| Crystal | Space group | Case | Theory | Remark | Result |
|---|---|---|---|---|---|
| LaYGa2Al2 | P-3m1 | - | PBEsol | without LO-TO splitting | highest-frequency Γ mode without LO–TO splitting 349 cm^-1 |
| wurtzite-derived Mg2PN3 | - | under uniaxial strain of +1% in the [001] direction | PBEsol | - | elastic strain energy 0.472 meV per atom; axial stress under uniaxial loading (tensile positive) 1.409 GPa |
| WFe3Si2 | P4/mmm | under uniaxial strain of +0.75% in the [100] direction | PBEsol | - | near-Fermi-level density of states (DOS, window half-width ≈ 0.2 eV) 0.521 states/eV per atom; elastic strain energy 0.779 meV per atom; axial stress under uniaxial loading (tensile positive) 3.139 GPa |
| SrMg2N2 | P-3m1 | +0.75% uniaxial strain along [1-100] | AM05 | - | volume 14.4 A^3/atom |
| TaNbW10 | P-1 | - | HISS | - | calculated bandgap 0.00 eV |
| tetragonal scheelite BiVO4 | I41/a | +2% biaxial strain in the (001) plane, other dimensions held | SG4 | - | elastic strain energy 9.003 meV per atom; mean in-plane stress (negative in compression) 5.907 GPa |
| LaIn2BiTe4 | P2/m | biaxial ε∥ = +2.4%, (001) plane | r2SCAN | - | distance from Te to its farthest first-shell neighbor 3.423 Å; out-of-plane strain ε⊥ for the (001) orientation -2.772 % |
| Pt4Si3Ge | Pm | under uniaxial strain of -2% in the [001] direction | HISS+SOC | - | volume 14.9 A^3/atom |
| MgAu2GeS4 | I-4 | - | MACE-MPA-0 (machine-learned potential) | - | volume 22.5 A^3/atom |
| LiIn2SbTe2 | I-4m2 | - | TM | - | enthalpy of formation -0.40 eV atom⁻¹ |
| tetrapalladium sulfide | P-421c | - | mBEEF | - | near-Fermi-level density of states (DOS, window half-width ≈ 0.4 eV) 0.558 states/eV per atom |
| La4IrZn3 | P4/mmm | - | PET-OMat-S (machine-learned potential) | - | enthalpy of formation -0.41 eV atom⁻¹ |
| ZrTiNi6 | Cmmm | - | SevenNet-0 (machine-learned potential) | - | volume 12.5 A^3/atom |
| Y2Mn2Ga | Cmmm | - | LDA | doubtful: it includes the strain energy of another functional's geometry | enthalpy of formation -0.15 eV atom⁻¹ |
| SrBeSbH | P3m1 | - | r2SCAN0 | - | calculated smallest direct gap 3.596 eV |
| SrMgCu2Ge2 | P-3m1 | on the lattice of SrMgZn2Ge2 | r2SCAN | - | near-Fermi-level density of states (DOS, window half-width ≈ 0.2 eV) 0.471 states/eV per atom; Drude plasma energy ħω_p averaged over directions 4.630 eV; in-plane Drude plasma frequency 4.942 eV; Drude plasma energy ħω_p along the c axis 3.931 eV; ρ × λ (directional average) 14.85 10⁻¹⁶ Ω m²; (ρλ)_ab 13.43 10⁻¹⁶ Ω m² |